Calculated properties

* shorted thin-film capacitor of wurtzite-structured Al0.67Sc0.33N(0001) with Al-terminated RhAl(001) as top and bottom electrodes, 8 cation monolayers, alloy ordered with zigzag chains of the minor cation, misfit taken up by straining the CsCl-type RhAl, atomically abrupt interfaces, no domain walls: PBEsol on r2SCAN+rVV10 geometries (remark: not checked against measurements; the electrode is strained by up to 5.3%; a band edge may be pinned at the Fermi level) out-of-plane electric field in the film (negative if it opposes the polarization) 5.7 MV/cm